Q: What does HISS give for one extra H2O molecule (intact or dissociated into two OH groups) in amorphous In-Ga-Zn-O (In:Ga:Zn = 5:1:3) (Fermi level at the conduction band minimum, against water vapour) (remark: a learned potential made the glass; not checked against measurements, and a related check on crystals missed; without dispersion)?
A: The standard deviation over sites beside voids of the formation energy (charge 0, as two hydroxyls) is 0.36 eV and the standard deviation over sites beside voids of the formation energy (charge 0, as a whole molecule) is 0.30 eV.

Q: What does transition-state theory on rev-vdW-DF2//r²SCAN+rVV10 give for the reaction [C4H8O]* + Ru(chd)(CO)3 → [C4H8O]Ru(chd)(CO)2* + CO (Ru(chd)(CO)3 = tricarbonyl(1,3-cyclohexadiene)ruthenium) at a full inhibitor layer of butanal (bound by butanal → C4H8O*; 0.9 per nm²) on amorphous Si3N4 with 4.3 NH2 and 4.3 NH per nm² (1.16 nm² cell, gas at 10 Pa) (remark: not checked against measurements; a structure isn't fully relaxed; from a constrained structure, not a true saddle; its edge-sharing tetrahedra may be unusually reactive; one patch of a glass that a learned potential made; the slab has a lower form; with estimated vibrations)?
A: The log10 of the first-order rate constant for reaction of the adsorbed species, in s⁻¹, at 250 °C is -25.0.

Q: What does r²SCAN-D4//ωB97X-D3(BJ) give for gaseous Ir(OMe) (name: methoxoiridium) (remark: not checked against measurements)?
A: The first adiabatic ionization energy is 8.22 eV and the electron affinity (vertical) is 1.24 eV.

Q: What does HSE06 on r²SCAN geometries give for a Ga atom (bonded to 4 O at 1.80 to 1.87 Å) in amorphous InGaZnO4 of low density (5.24 g/cm³) (defect-free, quenched sample 3) (remark: such values missed their lab check; a learned potential made the glass)?
A: The quadrupole interaction constant C_Q of the ⁷¹Ga nucleus is -16.2 MHz.

Q: What does RPBE//rev-vdW-DF2 give for the reaction CH3CCHC* → CH2CCHC* + H* on Ni(111) (remark: not checked against measurements)?
A: The reaction energy for separately adsorbed reactants and products is 0.10 eV.

Task: estimate the r²SCAN + Landauer transport result for substitutional Mo on the Ru site at the Σ5(310)[001] symmetric tilt grain boundary of CsCl-type RuAl (1.18 solute atoms/nm²) (remark: this method missed its lab check on pure metals' clean boundaries; may not be converged).
Answer: excess specific resistance relative to the clean boundary 0.060 fΩ m², RA 2.45 fΩ m², mean electron reflectance 76.2 % and areal Landauer conductance 0.3111 ×10¹⁵ S/m²

Q: What does rev-vdW-DF2 give for the reaction CHNH* → HCN* + H* on Ni/Si-terminated NiSi(111) (remark: this method missed its lab check)?
A: The activation energy from the adsorbed reactant is 1.44 eV.

Q: What does DD-PBE0 + transition-state theory with r²SCAN prefactors give for interstitial H in amorphous In-Zn oxide (In:Zn = 2:1) (168-atom sample no. 4) (remark: a learned potential made the glass; the activation energy is too high, to judge by measurements)?
A: The activation energy of the defect's diffusivity at charge +1, 100 to 400 °C is 1.35 eV and the log10 of the diffusion pre-exponential factor D0 in cm²/s, charge state +1, 100 to 400 °C is -1.5.

Q: What does HSE06 (relaxed in HSE06) give for interstitial F in amorphous In-Ga oxide (In:Ga = 1:2) (at a site where it rests at charge -1 as a fluoride ion, with F bonded to Ga at 2.01 Å, In at 2.21 Å, In at 2.30 Å, Fermi level at the conduction band minimum, against ½F2) (remark: a learned potential made the glass; not checked against measurements; one site in one model; includes a lasting rearrangement of the glass)?
A: The E_f (q = -1) is -3.42 eV.

Task: estimate the PBE0-D3(BJ)//ωB97X-D3(BJ) result for the gas-phase dissociative ionization e⁻ + ZrCl4(thf) → ZrCl3(thf)⁺ + Cl + 2 e⁻ (thf: tetrahydrofuran) (remark: not checked against measurements).
Answer: thermodynamic threshold energy at 0 K 10.42 eV

Q: What does DFT-HSE06 give for Mg on Al's site in theta-Al2O3 (C2/m) (in its lowest form at each charge) (remark: the supercell may bias an open shell's anisotropy; not checked against measurements)?
A: The slope of the defect formation energy versus biaxial strain in the (001) plane (tensile positive) for charge state 0 is -123 meV/% and the formation energy change per unit tensile strain under [100] uniaxial stress, defect charge 0 is -25 meV/%.

Q: What does rev-vdW-DF2 give for the reaction Ti(CH3)Cl3(g) + 4 Si2Cl6(g) + 2 H2(g) → TiSi2(s) + 6 SiCl4(g) + CH4(g) + 3 HCl(g) (remark: this method missed its lab check, putting depositions too far uphill)?
A: The electronic energy change of the reaction, ΔE is 0.90 eV, the Gibbs reaction energy at 200 °C, all gases at 1 bar each is -0.61 eV, the Gibbs reaction energy at 300 °C, all gases at 1 bar each is -0.91 eV and the Gibbs reaction energy at 400 °C, all gases at 1 bar each is -1.20 eV.

Q: What does RPBE//rev-vdW-DF2 give for N(CH3)2/Cu(111) (remark: the same calculation in rev-vdW-DF2 missed its lab check)?
A: The E_f [CH4(g)/NH3(g)/H2(g) reference] is 3.16 eV.

Task: estimate the transition-state theory on HSE06-D3(BJ)//r²SCAN+rVV10 result for HfCl4 adsorbed on a full inhibitor layer of benzenethiol (bound by PhSH + OH* → C6H5S* + H2O; 4.2 per nm²) on OH-terminated amorphous HfO2 (6.7 OH nm⁻²) (surface cell area 1.19 nm², p = 10 Pa) (remark: not checked against measurements; one patch of a glass that a learned potential made; with estimated vibrations).
Answer: log10(equilibrium coverage) of the molecularly adsorbed species at 250 °C, as a fraction of sites and with reactions neglected -7.6

Task: estimate the DFT-PBEsol result for zinc at a substitutional site in α-Co (remark: the same calculation in RPBE missed its lab check).
Answer: relaxation volume 1.9 Å3, dE_f/dε for biaxial strain in the (001) plane, tension positive -39 meV/% and strain coefficient of the formation energy for uniaxial stress along [100], tension positive -11 meV/%

Task: estimate the r²SCAN with HSE06 band edges result for substitutional gold on the yttrium site in cubic Y2O3 (Wyckoff position 24d, coordinated by 6 O at an average distance of 2.28 Å) (remark: may be too deep).
Answer: zero-phonon line energy E_ZPL for capture of a hole by the defect with charge -1 2.96 eV, reorganisation energy λ for hole capture by a centre of charge -1 1.64 eV, mean phonon energy of the q → q + 1 hole-capture transition with q = -1 36 meV, classical energy barrier for hole capture by multiphonon emission at charge -1 0.26 eV and emission linewidth at 300 K for hole capture by the -1 charge state 0.74 eV